Simulation summary

When substitutional S on the P site (site 1 of 3) in In3P2As in P1 (1 in 12) is calculated with r²SCAN+D4 (remark: doubtful), the substitutional energy is -0.1 eV.

When substitutional Cs on the Rb site in RbMo3S3 in P63/m (1 in 4) is calculated with WC (remark: doubtful: it includes the strain energy of another functional's geometry), the substitutional energy is -0.2 eV.

We ran LDA on As substituting for Bi in Sc4BiS2 in P21/m (1 in 4) (remark: doubtful: it includes the strain energy of another functional's geometry) and found that its substitutional energy is -1.1 eV.

When substitutional Se on the Mo site (site 2 of 2) in beta′-MoO3 (1 in 8) is calculated with r²SCAN+rVV10, the substitutional energy is 7.6 eV.

We ran MACE-MPA-0 (machine-learned potential) on substitutional Ga on the Ge site in Pd2Ge in I4/mmm (1 in 8) (remark: doubtful) and found that its substitutional energy is -0.3 eV.

When substitutional S on the Sb site (site 3 of 3) in Ga7AsSb6 in Imm2 (1 in 12) is calculated with r²SCAN+rVV10+SOC (remark: doubtful: it includes the strain energy of another functional's geometry), the substitutional energy is -0.1 eV.

We ran HSE06 on substitutional Cd on the In site (8-fold site) in Y3In4 in R-3 (1 in 16) and found that its substitutional energy is 0.3 eV.

We ran r²SCAN+D3(BJ) on substitutional Br on the S site (site 2 of 8) in MoVSn2S8 in P3m1 (1 in 32) and found that its substitutional energy is -0.4 eV.